{"formula": "BaMg9Al3", "sg": "No. 12", "xc": "r²SCAN", "field gradient Vzz (Ba) [×10²¹ V/m²]": -2.02, "field gradient's asymmetry (Ba)": 0.17, "quadrupole coupling size (Ba) [MHz]": 11.6, "highest NQR line (Ba) [MHz]": 5.80}
{"formula": "LaMg2InGa", "sg": "I4mm", "xc": "r²SCAN", "field gradient Vzz (Ga) [×10²¹ V/m²]": 2.92, "field gradient's asymmetry (Ga)": 0.00, "quadrupole coupling size (Ga) [MHz]": 12.1, "highest NQR line (Ga) [MHz]": 6.04}